First-principles data

compound  space group  case  functional  peak relaxation-time-normalized power factor at 300 K [×10¹⁰ W/(m K² s)]  peak relaxation-time-normalized power factor at 600 K [×10¹⁰ W/(m K² s)]  peak relaxation-time-normalized power factor at 900 K [×10¹⁰ W/(m K² s)]
La3 N1 S3  Pnma  conduction electrons  HSE06 + spin-orbit coupling  3.3  9.2  15
Ba1 O6 Sr1 Zr2  Cmmm  conduction electrons  HSE06 + spin-orbit coupling  7.9  30  59